Calculated properties

TiIrPtZn in I-4m2, no. 119
functional: DFT (r2SCAN)
color coordinate L*: 78
redness (a*): 0.00
CIELAB yellow-blue coordinate b*: 0.00
CIELAB chroma C*: 0.00